Simulation summary

Within r²SCAN, GeRh₄Sc₂Zn (No. 12) is found to have a mean atomic volume of 14.7 Å3/atom.